Computed values

crystal	system	functional	remark	decadic logarithm of the barrier-crossing frequency per vacant site in s⁻¹ from the gas at 1 Torr and 25 °C	decadic logarithm of the barrier-crossing frequency per vacant site in s⁻¹ from the gas at 1 Torr and 250 °C	decadic logarithm of the barrier-crossing frequency per vacant site in s⁻¹ from the gas at 1 Torr and 600 °C	log10 k (k in s⁻¹, reaction from the adsorbed state, 25 °C)	log10 k (k in s⁻¹, reaction from the adsorbed state, 250 °C)
Si0.5Ge0.5(100)-(2×1), with one H on each dimer atom	etch step (*Ge)2(*SiH)Ge• + HCl(g) → (*Ge)2(*SiH)GeCl + H(g) (the dangling bond taking Cl from HCl), 1.22 nm² cell	transition-state theory on rev-vdW-DF2//r²SCAN+rVV10	r2SCAN+rVV10 missed its lab check on barriers; one random arrangement of the alloy; semilocal DFT tends to lower or remove radicals' barriers	-8.5	-3.0	0.2	-2.9	4.1